Simulation summary

We ran G₀W₀@r2SCAN (with r2SCAN's spin-orbit coupling added) on Ba5H2O2I4 (space group Cmcm) and found that its computed direct QP gap (G₀W₀+SOC) is 5.54 eV and its smallest vertical gap minus band gap by single-shot GW including spin-orbit effects is 0.00 eV.
When KAuF4 (space group I4/mcm) is calculated with G₀W₀@r2SCAN (with r2SCAN's spin-orbit coupling added), the computed direct QP gap (G₀W₀+SOC) is 6.70 eV and the smallest vertical gap minus band gap by single-shot GW including spin-orbit effects is 0.01 eV.
When Au3K3Sb2 (space group R-3m) is calculated with G₀W₀@r2SCAN (with r2SCAN's spin-orbit coupling added), the computed direct QP gap (G₀W₀+SOC) is 1.28 eV and the smallest vertical gap minus band gap by single-shot GW including spin-orbit effects is 0.00 eV.
When Cd5Te4Cl2 (space group C2) is calculated with G₀W₀@r2SCAN (with r2SCAN's spin-orbit coupling added), the computed direct QP gap (G₀W₀+SOC) is 1.77 eV and the smallest vertical gap minus band gap by single-shot GW including spin-orbit effects is 0.00 eV.
We ran G₀W₀@r2SCAN (with r2SCAN's spin-orbit coupling added) on In2MgSe4 (space group R-3m) and found that its computed direct QP gap (G₀W₀+SOC) is 1.61 eV and its smallest vertical gap minus band gap by single-shot GW including spin-orbit effects is 0.00 eV.
When half-Heusler MgLiP is calculated with G₀W₀@r2SCAN, the computed direct QP gap (G₀W₀+SOC) is 3.86 eV and the smallest vertical gap minus band gap by single-shot GW including spin-orbit effects is 1.13 eV.
We ran G₀W₀@r2SCAN (with r2SCAN's spin-orbit coupling added) on Tl4As2O7 (space group P-3m1) and found that its computed direct QP gap (G₀W₀+SOC) is 4.34 eV and its smallest vertical gap minus band gap by single-shot GW including spin-orbit effects is 0.20 eV.
We ran G₀W₀@r2SCAN (with r2SCAN's spin-orbit coupling added) on PbFCl-type BaHBr and found that its computed direct QP gap (G₀W₀+SOC) is 5.22 eV and its smallest vertical gap minus band gap by single-shot GW including spin-orbit effects is 0.00 eV.
When InMg3Sb3 (space group C222_1) is calculated with G₀W₀@r2SCAN (with r2SCAN's spin-orbit coupling added), the computed direct QP gap (G₀W₀+SOC) is 0.99 eV and the smallest vertical gap minus band gap by single-shot GW including spin-orbit effects is 0.00 eV.
When Tl6SeCl4 (space group P4/mnc) is calculated with G₀W₀@r2SCAN (with r2SCAN's spin-orbit coupling added), the computed direct QP gap (G₀W₀+SOC) is 2.34 eV and the smallest vertical gap minus band gap by single-shot GW including spin-orbit effects is 0.00 eV.
We ran G₀W₀@r2SCAN (with r2SCAN's spin-orbit coupling added) on GaZr2P3O12 (space group R-3c) and found that its computed direct QP gap (G₀W₀+SOC) is 7.31 eV and its smallest vertical gap minus band gap by single-shot GW including spin-orbit effects is 0.06 eV.
We ran G₀W₀@r2SCAN (with r2SCAN's spin-orbit coupling added) on Hg3Rb2Se4 (space group P-1) and found that its computed direct QP gap (G₀W₀+SOC) is 2.16 eV and its smallest vertical gap minus band gap by single-shot GW including spin-orbit effects is 0.00 eV.
We ran G₀W₀@r2SCAN (with r2SCAN's spin-orbit coupling added) on PbBrF (space group P4/nmm) and found that its computed direct QP gap (G₀W₀+SOC) is 4.00 eV and its smallest vertical gap minus band gap by single-shot GW including spin-orbit effects is 0.00 eV.
When MgB4 (space group Pnma) is calculated with G₀W₀@r2SCAN, the computed direct QP gap (G₀W₀+SOC) is 1.21 eV and the smallest vertical gap minus band gap by single-shot GW including spin-orbit effects is 0.42 eV.
We ran G₀W₀@r2SCAN (with r2SCAN's spin-orbit coupling added) on Ba2NH (space group P-3m1) and found that its computed direct QP gap (G₀W₀+SOC) is 2.56 eV and its smallest vertical gap minus band gap by single-shot GW including spin-orbit effects is 0.00 eV.
When CsSiH3 (space group P21/m) is calculated with G₀W₀@r2SCAN (with r2SCAN's spin-orbit coupling added), the computed direct QP gap (G₀W₀+SOC) is 4.06 eV and the smallest vertical gap minus band gap by single-shot GW including spin-orbit effects is 0.26 eV.
When Bi2YLi3Se2S4 (space group C2/m) is calculated with G₀W₀@r2SCAN (with r2SCAN's spin-orbit coupling added), the computed direct QP gap (G₀W₀+SOC) is 2.25 eV and the smallest vertical gap minus band gap by single-shot GW including spin-orbit effects is 0.20 eV.
We ran G₀W₀@r2SCAN (with r2SCAN's spin-orbit coupling added) on AuCs2N3 (space group P4/mbm) and found that its computed direct QP gap (G₀W₀+SOC) is 4.84 eV and its smallest vertical gap minus band gap by single-shot GW including spin-orbit effects is 0.00 eV.
We ran G₀W₀@r2SCAN (with r2SCAN's spin-orbit coupling added) on lanarkite-type MoPb2O5 and found that its computed direct QP gap (G₀W₀+SOC) is 4.71 eV and its smallest vertical gap minus band gap by single-shot GW including spin-orbit effects is 0.25 eV.
When AgSrTeF (space group P4/nmm) is calculated with G₀W₀@r2SCAN (with r2SCAN's spin-orbit coupling added), the computed direct QP gap (G₀W₀+SOC) is 2.44 eV and the smallest vertical gap minus band gap by single-shot GW including spin-orbit effects is 0.00 eV.
When AlNaTe2 (space group I4/mcm) is calculated with G₀W₀@r2SCAN (with r2SCAN's spin-orbit coupling added), the computed direct QP gap (G₀W₀+SOC) is 2.67 eV and the smallest vertical gap minus band gap by single-shot GW including spin-orbit effects is 0.12 eV.
We ran G₀W₀@r2SCAN (with r2SCAN's spin-orbit coupling added) on Bi2TlKS4 (space group P2/m) and found that its computed direct QP gap (G₀W₀+SOC) is 0.79 eV and its smallest vertical gap minus band gap by single-shot GW including spin-orbit effects is 0.00 eV.
We ran G₀W₀@r2SCAN (with r2SCAN's spin-orbit coupling added) on Nb2LiKO6 (space group R3) and found that its computed direct QP gap (G₀W₀+SOC) is 4.60 eV and its smallest vertical gap minus band gap by single-shot GW including spin-orbit effects is 0.03 eV.
We ran G₀W₀@r2SCAN (with r2SCAN's spin-orbit coupling added) on CsAsF4 (space group Cc) and found that its computed direct QP gap (G₀W₀+SOC) is 8.00 eV and its smallest vertical gap minus band gap by single-shot GW including spin-orbit effects is 0.00 eV.